Calculated properties

Within r2SCAN meta-GGA, Ge3Sb2Se2STe3 [Cm] is found to have an average distance from Se to its 2 nearest neighbors of 2.634 Å and an average distance from S to its 2 nearest neighbors of 2.695 Å.